Calculated properties

| Compound | Case | Functional | Cobalt–carbon distance for the bond that the reaction cleaves [Å] | Mayer bond index of the Co-C bond that the reaction cleaves | Hydrogen–chlorine distance for the bond that the reaction cleaves [Å] | Mayer bond index of the H-Cl bond that the reaction cleaves | r_Co–Cl (bond formed during the reaction) [Å] | MBO of the Co–Cl bond that forms in the reaction |
|---|---|---|---|---|---|---|---|---|
| the transition state of the gas-phase protolysis Co(EtCp)2 + HCl → Co(EtCp)Cl + EtCpH | doublet path, step 2 of 2; EtCpH: 1-ethylcyclopentadiene | ωB97X-D3(BJ) | 2.03 | 1.96 | 2.26 | 0.13 | 3.47 | 0.13 |